Computed values

r2SCAN ΔSCF on r2SCAN+rVV10 geometries predicts that a surface W atom (bonded to 10 W, and to N of the adsorbate; 0.1 Å above the adsorbate-free surface's top heavy atom) beside intact adsorbed NEt3 on clean (110) surface of tungsten (adsorbed at a surface density of 0.88 × 10¹⁴ per cm²) (remark: its lab check passed, but had no case like this) has a binding energy of the W 4f7/2 photoemission line (zero at the Fermi level, calibrated using one measured line) of 31.28 eV, a XPS chemical shift of W 4f7/2 from the substrate component of -0.11 eV, an initial-state part of BE(W 4f7/2) − BE(substrate W 4f7/2) of 0.08 eV and a final-state component of the W 4f7/2 CLS (referenced to the substrate line) of -0.19 eV.